compound & case & method & remark & built-in potential at zero displacement field (top minus bottom electron barrier) [V] \\
\hline
a shorted capacitor of polar (Pca21) Hf0.5Zr0.5O2 (001) between O-ended IrO2(100) electrodes & 8 cation planes thick, ordered alloy, rutile IrO2 strained to fit the film, abrupt single-domain model, polarization counted from cubic fluorite, with 1/2 O added and 1/2 H added for each outermost cation at its top interface & TASK on r2SCAN+rVV10 geometries & not checked against measurements; sensitive to spin; such voltages were far off in lab checks, mostly with the wrong sign & 1.63 \\
polar orthorhombic Hf₀.₅Zr₀.₅O₂(111) thin film (space group Pca2_1) with iridium (111) top and bottom electrodes shorted together & 6 cation planes thick, ordered alloy, fcc Ir strained to fit the film, abrupt single-domain model, polarization counted from cubic fluorite, with 1/2 H added for each outermost cation at its top interface & r2SCAN+rVV10 & not checked against measurements; such voltages were far off in lab checks, mostly with the wrong sign & -0.08 \\
polar orthorhombic Hf₀.₅Zr₀.₅O₂(111) thin film (space group Pca2_1) with platinum (111) top and bottom electrodes shorted together & 6 cation planes thick, ordered alloy, fcc Pt strained to fit the film, abrupt single-domain model, polarization counted from cubic fluorite, with 1/2 O added for each outermost cation at its top interface & r2SCAN+rVV10 & not checked against measurements; an electrode reconstructed; such voltages were far off in lab checks, mostly with the wrong sign & 0.82 \\
polar Pca2_1 Hf₀.₅Zr₀.₅O₂(001) slab between the Ta faces of two TaN(111) electrodes shorted together & 8 cation planes thick, ordered alloy, rock-salt TaN strained to fit the film, abrupt single-domain model, polarization counted from cubic fluorite, with 1/2 H added for each outermost cation at its top interface & TASK on r2SCAN+rVV10 geometries & not checked against measurements; an electrode reconstructed; such voltages were far off in lab checks, mostly with the wrong sign & -0.60 \\
ferroelectric Pca2_1 HfO₂(111) film sandwiched between Ru(0001) electrodes under short-circuit conditions & 6 cation planes thick, hcp Ru strained to fit the film, abrupt single-domain model, polarization counted from cubic fluorite, with 1/2 O removed for each outermost cation at its top interface & LDA on r2SCAN+rVV10 geometries & not checked against measurements; such voltages were far off in lab checks, mostly with the wrong sign & -0.24 \\